crystal & case & functional & remark & thermodynamic threshold energy at 0 K [eV] \\
\hline
gas-phase dissociative ionization e⁻ + AlMe2(OH) → AlMe(OH) + CH3⁺ + 2 e⁻ & - & B2GP-PLYP-D3(BJ)//ωB97X-D3(BJ) & not checked against measurements & 13.22 \\
gas-phase ion-pair formation e⁻ + AlH2(iPr) → AlH(iPr)⁺ + H⁻ + e⁻ & - & ωB97M-V//ωB97X-D3(BJ) & not checked against measurements & 9.17 \\
the gas-phase dissociative ionization e⁻ + MoF5(OH) → MoF5⁺ + OH + 2 e⁻ & - & r2SCAN-D4//ωB97X-D3(BJ) & not checked against measurements & 12.84 \\
dissociative electron attachment to gas-phase TaH$_{2}$Cl$_{2}$ yielding Cl⁻ and TaH$_{2}$Cl & - & ωB97M-V//ωB97X-D3(BJ) & not checked against measurements & 1.45 \\
dissociative electron attachment to gas-phase MoF$_{2}$Cl yielding Cl⁻ and MoF$_{2}$ & - & r2SCAN-D4//ωB97X-D3(BJ) & not checked against measurements & 0.64 \\
the gas-phase dissociative ionization e⁻ + ReOF2 → ReOF + F⁺ + 2 e⁻ & - & CCSD(T)//ωB97X-D3(BJ) & not checked against measurements; some of this molecule's thresholds have a large triples correction & 22.73 \\
gas-phase dissociative ionization e⁻ + GaCl(OEt) → Ga(OEt) + Cl⁺ + 2 e⁻ & - & CCSD(T)//ωB97X-D3(BJ) & not checked against measurements & 14.99 \\
gas-phase dissociative ionization e⁻ + Mo(CNMe) → Mo + CNMe⁺ + 2 e⁻ & CNMe: methyl isocyanide & r2SCAN-D4//ωB97X-D3(BJ) & not checked against measurements; a ground state's spin is unsure & 11.96 \\